DFT results

Calculations on platinum incorporated on the gallium sublattice (PtGa) in GaAl7N8 (space group Cm) (ordered alloy) with r2SCAN yield a Bader charge on Pt for defect charge state q = -3 of -0.66 e.